Simulation summary

crystal, case, theory, remark, "ETS − EIS, with the adsorbed reactant as initial state [eV]"
N2O(ads) → N2(ads) + O(ads) on Mo(110) at an O precoverage of 10.7 nm⁻², surface cell area 1.12 nm², rev-vdW-DF2, "this method missed its lab check on clean surfaces' barriers; the layer rearranges into a higher form than its reference, and a lower one may exist; an adsorbed state may be short-lived; it may split as it lands; the layer has a lower arrangement that the search missed", 0.11